Computed values

the (010) BeHgZnTe3 surface (Cm, No. 8) (film thickness 4.3 Å) was studied in PBE+D3(BJ) (remark: doubtful: it includes the strain energy of another functional's geometry), where its specific surface energy equals 0.43 J/m².

Within SCAN, Si replacing B (Si_B) (site 1 of 2) in GaB2As3 (P3m1, No. 156) (sublattice concentration 1/8) (remark: doubtful: it includes the strain energy of another functional's geometry) is found to have a substitution energy of 0.95 eV.

The (001) facet of copper diphosphide (CuP2) (P21/c, No. 14) (film thickness 13.7 Å) was studied in DFT (PBE), where its CBM depth below vacuum equals 5.23 eV.

Within optB88-vdW, Au replacing Ni (Au_Ni) in CoNi2Al3 (P-3m1, No. 164) (dopant: Au, 25%) is found to have an electronic density of states near the Fermi level (within about 0.4 eV) of 0.539 states/eV per atom.

the (010) WRuO4 surface (Cmmm, No. 65) (film thickness 10.2 Å) was studied in DFT (PBEsol), where its electronic density of states near the Fermi level (within about 0.2 eV) equals 0.438 states/eV per atom.

The (0001) surface of corundum-type In2O3 (R-3c) (9.7 Å film) was studied in DFT (r2SCAN), where its CBM depth below vacuum equals 4.62 eV. In the lab, In2O3 (Ia-3) shows an electron affinity of 4.3 eV.

The (11-20) surface of Ti2CO (R-3m) (9.0 Å film) was studied in DFT (PBEsol), where its workfunction equals 3.28 eV.

Bi5SbTe5Se (P3m1, No. 156) was studied in PBE+D4, where its E_form equals -0.20 eV atom⁻¹.

Cs5KCl6 (C2/m, No. 12) was studied in DFT-LDA, where its direction-averaged hole mass mh (harmonic mean) equals 1.102 mₑ, its GH equals 14.16 GPa, its Hill Young's modulus EH equals 35.77 GPa, its highest zone-center phonon frequency of the computed cell equals 151.1 cm^-1, its formation energy referenced to the Pm-3m phases of KCl and CsCl equals 15.22 meV/atom and its Poisson's ratio from the Hill-averaged bulk and shear moduli equals 0.264.

Mg3ZnO4 (R-3m, No. 166) was studied in MACE-MPA-0+D3(BJ) (machine-learned potential), where its E_form equals -2.60 eV atom⁻¹.

Within DFT (PBE), SnGe2SeTe2 (P3m1, No. 156) is found to have a me* of 0.31 mₑ.

Within GLLB-SC, W2SSe3 (C2/m, No. 12) (remark: doubtful) is found to have a me* of 0.53 mₑ.

HfTiW2O8 (P1, No. 1) was studied in MACE-MPA-0 (machine-learned potential), where its volume per atom equals 11.3 A^3/atom.

Within DFT (PBEsol), the (11-20) CdGePAs surface (R3m, No. 160) (film thickness 10.2 Å) is found to have a specific surface energy of 0.31 J/m².

A neutral S-site vacancy (V_S) in SnSSe (I41md, No. 109) (24 atoms/cell) was studied in DFT (PBEsol), where its mean outward relaxation of the nearest neighbours around the defect equals 0.103 Å and its displacement d_max of the most displaced host atom equals 0.490 Å.

Within DFT (PBE), C2GeSi5 (Cm, No. 8) is found to have an electronic density of states near the Fermi level (within about 0.2 eV) of 0.246 states/eV per atom.